Calculated properties

formula; space group; method; result; observed
InGaSSe; #160; MACE-MPA-0+D3(BJ) (machine-learned potential); "polycrystalline shear modulus in the Voigt-Reuss-Hill approximation 16.53 GPa; Young's modulus (Voigt–Reuss–Hill average) 40.98 GPa; c11 83.34 GPa; c12 27.15 GPa; c13 5.24 GPa; c33 30.81 GPa"; -
Zn2InAl3O8; R-3m; MACE-MPA-0 (machine-learned potential); "polycrystalline shear modulus in the Voigt-Reuss-Hill approximation 83.08 GPa; Young's modulus (Voigt–Reuss–Hill average) 214.6 GPa; c11 291.1 GPa; c12 113.7 GPa; c13 97.65 GPa; c33 345.1 GPa"; -
Cu2InGaO4; #164; PBE; "polycrystalline shear modulus in the Voigt-Reuss-Hill approximation 40.09 GPa; Young's modulus (Voigt–Reuss–Hill average) 108.8 GPa; c11 164.1 GPa; c12 76.77 GPa; c13 93.41 GPa; c33 353.9 GPa"; -
Ti3Cr2N5; #12; MACE-MPA-0 (machine-learned potential); "polycrystalline shear modulus in the Voigt-Reuss-Hill approximation 119.1 GPa; Young's modulus (Voigt–Reuss–Hill average) 306.0 GPa"; -
Hf2ZrTiN4; #8; PET-OMat-S (machine-learned potential); "polycrystalline shear modulus in the Voigt-Reuss-Hill approximation 136.9 GPa; Young's modulus (Voigt–Reuss–Hill average) 346.1 GPa; ν (Hill average) 0.264; polycrystalline longitudinal sound velocity 6.502 km/s; transverse elastic wave velocity in the polycrystal 3.680 km/s; Debye characteristic temperature from elastic data 542.4 K"; -
WO3; #221; PET-OMAD-S (machine-learned potential); "polycrystalline shear modulus in the Voigt-Reuss-Hill approximation 125.0 GPa; Young's modulus (Voigt–Reuss–Hill average) 318.3 GPa; energy per atom referenced to the P6/mmm structure -3.35 meV per atom; ν (Hill average) 0.273; polycrystalline longitudinal sound velocity 7.575 km/s; transverse elastic wave velocity in the polycrystal 4.231 km/s"; -
TiTaCo6; P4/mmm; SevenNet-l3i5 (machine-learned potential); "polycrystalline shear modulus in the Voigt-Reuss-Hill approximation 61.90 GPa; Young's modulus (Voigt–Reuss–Hill average) 167.2 GPa; c11 240.2 GPa; c12 162.8 GPa; c13 161.4 GPa; c33 232.7 GPa"; -
wurtzite AlN; P63mc; r²SCAN; "polycrystalline shear modulus in the Voigt-Reuss-Hill approximation 133.8 GPa; Young's modulus (Voigt–Reuss–Hill average) 331.7 GPa; relative energy vs. the sphalerite-type polymorph -23.93 meV per atom; ν (Hill average) 0.240; Vickers hardness (empirical model) 20.20 GPa"; shear modulus 131 GPa, Young's modulus 310 GPa (ceramic, 99.8% purity), Poisson's ratio 0.24 (ceramic), Knoop hardness 11.77 GPa (wurtzite, 300 K)